Simulation summary

DFT-HSE06 run on Ca2CdBiAs in Cmc21 finished: magnetization M = 0.00 Bohr magnetons per atom
r²SCAN+rVV10 run on H6Si5O2F4 in P1 finished: magnetization M = 0.00 Bohr magnetons per atom
r²SCAN+rVV10 run on RbPd5BiS2 in P4/mmm finished: magnetization M = 0.00 Bohr magnetons per atom
DFT-r2SCAN run on SrTi3Sn5 in P6/mmm finished: magnetization M = 0.00 Bohr magnetons per atom
DFT-PBEsol run on LaAlSi2 in P-3m1 finished: magnetization M = 0.00 Bohr magnetons per atom
DFT-r2SCAN run on NaHfF5 in R-3 finished: magnetization M = 0.00 Bohr magnetons per atom
r²SCAN+rVV10 run on Ba2AgF7 in C2/m finished: magnetization M = 0.00 Bohr magnetons per atom
r²SCAN+rVV10 run on ordered Ge0.5Si0.5As in P63/mmc finished: magnetization M = 0.00 Bohr magnetons per atom
DFT-r2SCAN run on Co2P in Fm-3m finished: magnetization M = 0.00 Bohr magnetons per atom
vdW-DF3-opt2 run on RbIrGe in P4/nmm finished: magnetization M = 0.00 Bohr magnetons per atom
DFT-r2SCAN run on NaIrPbH6 in P3m1 finished: magnetization M = 0.00 Bohr magnetons per atom
DFT-r2SCAN run on K2Na3TlO4 in Pmc21 finished: magnetization M = 0.00 Bohr magnetons per atom
r²SCAN+rVV10 run on PbLa2S4 in P-4 finished: magnetization M = 0.00 Bohr magnetons per atom
DFT-PBE run on Li2RhAs in F-43m finished: magnetization M = 0.00 Bohr magnetons per atom
DFT-r2SCAN run on Ba2CuRhN2 in Pmmm finished: magnetization M = 0.00 Bohr magnetons per atom
DFT-r2SCAN run on LiSr2(BO3)F2 in P-421m finished: magnetization M = 0.00 Bohr magnetons per atom